Computed values

[PBEsol on HSE06 geometries] 4H-SiC, complex of a carbon-on-silicon antisite and titanium incorporated on the silicon sublattice, 4H polytype, charge -1, spin 1/2, on the quasi-cubic site of Si and the quasi-cubic site of Si, about C1 symmetry, nucleus: Si with 4 C at 1.83 to 1.90 Å, 3.16 Å from the atom with the most spin (remark: the isotropic part lacks core polarization): isotropic ²⁹Si hyperfine coupling a = -44.8 MHz, axial ²⁹Si hyperfine coupling b (A∥ = a + 2b) = -2.10 MHz
[DD-PBE0 on HSE06 geometries] diamond cubic Si [Fd-3m], In on Si's site next to interstitial Ni, charge 0, spin 1/2, about Cs symmetry, nucleus: Si with 4 Si at 2.33 to 2.45 Å and 1 Ni at 2.37 Å, 2.37 Å from the atom with the most spin, mean of 2 alike (remark: the isotropic part lacks core polarization): isotropic ²⁹Si hyperfine coupling a = 10.0 MHz, axial ²⁹Si hyperfine coupling b (A∥ = a + 2b) = 1.11 MHz